First-principles data

Compound  Space group  Theory  Cell volume per atom [Å³/atom]
ZnCoFe4O8  F-43m  r2SCAN+U  11
Li2GeSe2S  Cmc2_1  r2SCAN+rVV10  22
AlTa3O8  Cmmm  r2SCAN meta-GGA  11
KNaCo2O4  I-4  r2SCAN+U  14